DFT results

Q: What does MACE-MPA-0 (machine-learned potential) give for La2Y2Lu2O9 (P3m1) (uniaxially strained by -1.2% along [0001])?
A: The ΔE vs. the undeformed cell is 0.739 meV/atom and the σ_uniaxial (tensile > 0) is -1.363 GPa.